Calculated properties

crystal  symmetry  case  theory  remark  result
Mg2Cu3Zn  R-3m  In_Zn, sublattice concentration 1/4  PBE  doubtful  near-Fermi-level density of states (DOS, window half-width ≈ 0.4 eV) 0.378 states/eV per atom
Ti2HfCN2  Imm2  Nb_Ti (site 2 of 2), sublattice concentration 1/10  r2SCAN  -  near-Fermi-level density of states (DOS, window half-width ≈ 0.4 eV) 0.340 states/eV per atom
BeGeAs2  R3m  -  PBEsol  -  near-Fermi-level density of states (DOS, window half-width ≈ 0.4 eV) 0.074 states/eV per atom
OsPt4  R-3m  V_Os^{0}, 35-site supercell  PBEsol  -  near-Fermi-level density of states (DOS, window half-width ≈ 0.4 eV) 1.136 states/eV per atom
Ni6GaSi  P4/mmm  Pt substituting for Ni (next to 8 Ni and 4 Si), 16.7% Pt  PBEsol  doubtful  near-Fermi-level density of states (DOS, window half-width ≈ 0.4 eV) 0.707 states/eV per atom
YCI  -  2D form  PBE  -  near-Fermi-level density of states (DOS, window half-width ≈ 0.4 eV) 0.237 states/eV per atom
TiVO4  Pc  -  PBE  -  near-Fermi-level density of states (DOS, window half-width ≈ 0.4 eV) 0.338 states/eV per atom; spin polarisation of the electronic states near the Fermi level 89.47 %; maximum spin magnetic moment on a single atom 0.742 μ_B
Hf3AlC  Cmcm  -  PBE  -  near-Fermi-level density of states (DOS, window half-width ≈ 0.4 eV) 0.554 states/eV per atom